| crystal | space group | method | field gradient Vzz (Ni) [×10²¹ V/m²] | field gradient's asymmetry (Ni) | quadrupole coupling size (Ni) [MHz] | highest NQR line (Ni) [MHz] | field gradient Vzz (C) [×10²¹ V/m²] | field gradient's asymmetry (C) |
|---|---|---|---|---|---|---|---|---|
| holmium nickel carbide (HoNiC₂) | Amm2, No. 38 | r2SCAN | -0.85 | 0.49 | 3.32 | 1.73 | -2.75 | 0.26 |